* La3Cu2 (space group I4/mmm): HSE energy of formation -0.11 eV/atom
* Nb5W4Mo (space group P4/mmm): HSE energy of formation -0.05 eV/atom
* TiPtNiCd (space group I-4m2): GGA-PBEsol energy of formation -0.45 eV/atom
* Ti4Pd2Si3Ge (space group Amm2): RPA@r2SCAN energy of formation -0.72 eV/atom
* SrBi4O6Br2 (space group I4/mmm): SevenNet-0 (machine-learned potential) (remark: doubtful: it includes the strain energy of another functional's geometry) energy of formation -1.46 eV/atom
* Zr2TiSn2Se10 (space group P3m1): PET-MAD-S 1.6+D3(BJ) (machine-learned potential) energy of formation -1.05 eV/atom
* Co7Sn (space group Fm-3m): OFR2 (remark: doubtful: it includes the strain energy of another functional's geometry) energy of formation 0.14 eV/atom
* YIn2AlN4 (space group I4/mmm): RPA@r2SCAN energy of formation -0.65 eV/atom
* Pt3CoGe4 (space group Pm): HSE energy of formation -0.46 eV/atom
* HfPt3Se6Te2 (space group P3m1): PET-OMat-S (machine-learned potential) (remark: doubtful: it includes the strain energy of another functional's geometry) energy of formation -0.61 eV/atom
* C8H9N3O2S2 (space group P-1): DFT-LDA (remark: doubtful: it includes the strain energy of another functional's geometry) energy of formation -0.26 eV/atom
* CdCu2O3 (space group Cmmm): HSE (remark: doubtful: it includes the strain energy of another functional's geometry) energy of formation -0.52 eV/atom
* NaZn2AlSe4 (space group Ama2): GGA-PBEsol energy of formation -0.73 eV/atom
* BaMgSi (space group P6_3/mmc): GGA-PBEsol energy of formation -0.33 eV/atom
* CrPt2Cd (space group P4/mmm): r²SCAN energy of formation -0.40 eV/atom
* CdZnSeTe (space group R3m): r2SCAN+rVV10 energy of formation -0.56 eV/atom